crystal; space group; case; theory; remark; result
monoclinic PtN2S2; C2/m; H interstitial (H_i); DD-RSH-CAM; -; "(+/0) defect level above the top of the valence band 1.75 eV; (+/0) defect level below the bottom of the conduction band 1.34 eV; (0/−) defect level above the top of the valence band 2.29 eV; (0/−) defect level below the bottom of the conduction band 0.80 eV"
tetragonal AgZnAsO4; I-4; Si at the As position (Si_As); HSE06 hybrid DFT; further charges may be stable; "(0/−) defect level above the top of the valence band 0.80 eV; (0/−) defect level below the bottom of the conduction band 2.01 eV"
M'-type LuTaO4; -; F at the O position (F_O), Wyckoff site 4g, x = 0.25, y = 0.08, z = 0.59; HSE06 hybrid DFT; -; "(+/0) defect level above the top of the valence band 4.87 eV; (+/0) defect level below the bottom of the conduction band 0.88 eV; (0/−) defect level above the top of the valence band 5.39 eV; (0/−) defect level below the bottom of the conduction band 0.37 eV"
Cd3Se2S; Cc; In on Cd's site, site 4a at 0.0 0.24 0.51; HSE06 hybrid DFT; -; "(+/0) defect level above the top of the valence band 1.67 eV; (+/0) defect level below the bottom of the conduction band 0.02 eV"